NaLiZnTe2 (P3m1) (+3% biaxial strain in the (0001) plane, other dimensions held) was studied in PET-OMAD-S (machine-learned potential), where its strain energy equals 10.02 meV/atom and its average of the two in-plane principal stresses (tension taken as positive) equals 1.976 GPa.
SiBi₄Se₇ (P3̄m1, trigonal) was studied in rVV10, where its Hill-averaged shear modulus GH equals 23.76 GPa, its Hill-averaged Young's modulus equals 59.42 GPa, its elastic stiffness constant C11 equals 84.14 GPa, its elastic stiffness constant C12 equals 23.31 GPa and its elastic stiffness constant C13 equals 25.55 GPa.
ZnPd₄Sr₂Ge₃ (P4̄m2, tetragonal) (lattice fixed to that of Sr₂Pd₄ZnSi₃) was studied in r2SCAN meta-GGA, where its bulk modulus K equals 115 GPa.
Co₂Rh₃ (Cmmm, orthorhombic) was studied in r2SCAN meta-GGA, where its net spin moment equals 1.35 μ_B/atom.
Within DFT (PBEsol), Al₄Rh₂Mn (P4/mmm, tetragonal) is found to have a ΔEf of -0.70 eV atom⁻¹.
Cd₂Zr₅C₃ (R3̄m, rhombohedral) was studied in r2SCAN meta-GGA, where its density equals 6.864 g/cm^3, its mean nearest-neighbour distance equals 2.472 Å, its a-axis lattice constant equals 3.340 Å, its lattice parameter c equals 53.86 Å and its average nearest-neighbor distance at the 12-coordinate Cd site equals 3.276 Å.
Within HSE06 hybrid DFT, GaInTi₄C₂ (R3̄m, rhombohedral) (lattice fixed to that of Hf₄InGaC₂) is found to have a density of states within about 0.2 eV of the Fermi energy of 0.300 states/eV per atom.
Ac₂SeTeBr₂ (P3̄m1, trigonal) was studied in r2SCAN+rVV10, where its electron effective mass equals 0.33 m_0.